{"formula": "gaseous Fe(CO)3(NMe3)⁺", "case": "quartet, cation of: tricarbonyl(trimethylamine)iron", "xc": "ωB97X-D3(BJ)", "remark": "a ground state's spin is unsure", "Fe-C distance (center to ligand) [Å]": 1.997, "Fe-N distance [Å]": 2.074, "C-Fe-C angle [degrees]": 109, "smallest C-Fe-N angle [degrees]": 110, "largest C-Fe-N angle [degrees]": 111}
{"formula": "gaseous Fe(CO)2(NO)2⁻", "case": "doublet, anion of: dicarbonyldinitrosyliron", "xc": "ωB97X-D3(BJ)", "Fe-C distance (center to ligand) [Å]": 1.813, "Fe-N distance (center to ligand) [Å]": 1.771, "C-Fe-C angle [degrees]": 93, "C-Fe-N angle [degrees]": 110, "N-Fe-N angle [degrees]": 121}